DFT results

| Compound | Space group | Case | Method | Remark | Result |
|---|---|---|---|---|---|
| MgSc6Ir5 | C2/m | - | BEEF-vdW | - | density of states within about 0.4 eV of the Fermi level 0.389 states/eV per atom |
| SnSi2Ge3 | Cmc21 | - | DFT-LDA | - | density of states within about 0.4 eV of the Fermi level 0.114 states/eV per atom |
| Mn2CrC | Cmcm | neutral vacant Mn site, 24-atom cell | mTASK | - | density of states within about 0.4 eV of the Fermi level 0.858 states/eV per atom |
| W2Nb2S5Te3 | Cm | Cl-on-S substitution (site 2 of 5), 1 in 10 | HSE06+D3(BJ) | doubtful: the cells may differ in a second way, such as a distortion that only some of them made, so their differences needn't come from the stated change | density of states within about 0.4 eV of the Fermi level 0.226 states/eV per atom |
| W3TaS2Se6 | P3m1 | neutral Ta on the W site (site 2 of 3), 36-atom cell | HSE06+D3(BJ) | - | density of states within about 0.4 eV of the Fermi level 0.229 states/eV per atom |
| NbCoP | Pnma | - | DFT (PBEsol) | - | density of states within about 0.4 eV of the Fermi level 0.712 states/eV per atom |
| Pt3ZrCa2Ge4 | P-4m2 | As-on-Ge substitution (site 2 of 3), 25% As | DFT (PBEsol) | - | density of states within about 0.4 eV of the Fermi level 0.431 states/eV per atom |
| Pt3Fe | P4/mmm | Na-on-Fe substitution, 1 in 8 | DFT (PBEsol) | - | density of states within about 0.4 eV of the Fermi level 0.886 states/eV per atom; spin polarisation near the Fermi level -3.04 %; net spin moment of the cell 4.4 μB; largest spin moment on one atom 3.314 μB |